Calculated properties

- NaSn2SbBr8 (space group P2/m, monoclinic): HSE06 computed direct band gap 2.51 eV, computed electronic band gap E_g with SOC included 1.87 eV, computed direct gap E_g,dir with spin-orbit coupling included 2.40 eV
- GdNpPO (space group Pmc21, orthorhombic): HSE06 computed direct band gap 0.42 eV
- Rb3HgGe2Br9 (space group P-3m1): HSE06 computed direct band gap 1.35 eV, computed electronic band gap E_g with SOC included 1.03 eV, computed direct gap E_g,dir with spin-orbit coupling included 1.35 eV
- K2PbZrTe4 (space group P2/m, monoclinic): HSE06 computed direct band gap 0.85 eV, computed electronic band gap E_g with SOC included 0.56 eV, computed direct gap E_g,dir with spin-orbit coupling included 0.69 eV
- Fr5AgSb2 (space group R-3m, rhombohedral): r2SCAN+rVV10 computed direct band gap 1.24 eV, computed electronic band gap E_g with SOC included 0.72 eV, computed direct gap E_g,dir with spin-orbit coupling included 1.10 eV
- SrSnV2O8 (space group C2/c, monoclinic): r2SCAN computed direct band gap 3.89 eV, computed electronic band gap E_g with SOC included 3.68 eV
- CoSc2TiO6 (space group R3, rhombohedral): HSE06 computed direct band gap 4.02 eV
- RbNbF5 (space group C2/c): r2SCAN computed direct band gap 0.71 eV
- gallium(III) fluoride (space group R-3c, rhombohedral): GW (G0W0@r2SCAN) computed direct band gap 10.23 eV, QP weight at the VBM 0.81, quasiparticle weight at the conduction band minimum 0.88, computed electronic band gap E_g with SOC included 10.19 eV, computed direct gap E_g,dir with spin-orbit coupling included 10.22 eV; vs experiment: band gap 9.6 eV (rhombohedral)
- EuCoO3 (space group Pnma): HSE06 computed direct band gap 2.85 eV
- Fr4AmO4 (space group C2/m, monoclinic): HSE06 computed direct band gap 1.71 eV
- Mg4Sb2O (space group I4/mmm, tetragonal): HSE06 computed direct band gap 1.40 eV, computed electronic band gap E_g with SOC included 0.68 eV, computed direct gap E_g,dir with spin-orbit coupling included 1.20 eV
- Li2HgRhF8 (space group Cmmm, orthorhombic): r2SCAN computed direct band gap 0.49 eV, computed electronic band gap E_g with SOC included 0.45 eV
- K2NaRhCl6 (space group P-3m1, trigonal): HSE06 computed direct band gap 3.48 eV, computed electronic band gap E_g with SOC included 3.41 eV
- KMoOCl4 (space group P21/c, monoclinic): r2SCAN+U+rVV10 computed direct band gap 2.75 eV
- HgScNpO6 (space group P312, trigonal): HSE06 computed direct band gap 2.82 eV, computed electronic band gap E_g with SOC included 2.16 eV, computed direct gap E_g,dir with spin-orbit coupling included 2.33 eV